First-principles data

| crystal | case | method | remark | ¹⁷O quadrupole coupling constant (C_Q) [MHz] | EFG asymmetry parameter η |
|---|---|---|---|---|---|
| amorphous InGaZnO4 (cooled at 3 K/ps) | O atom (of a hydroxyl; neighbours Ga at 1.84 Å (which has 4 O), Ga at 1.99 Å (3 O); H at 1.017 Å; 1.02 Å from the defect) at interstitial H (charge -1; as a hydroxyl; nearest metals Ga at 2.4 Å, Ga at 2.4 Å, Zn at 2.5 Å, In at 3.1 Å and In at 3.2 Å) | LAK on r2SCAN geometries | such values missed their lab check; a learned potential made the glass; metals trap two of the electrons, and in HSE06 such forms are almost never as stable as charge +1; includes a lasting rearrangement of the glass | 4.54 | 0.81 |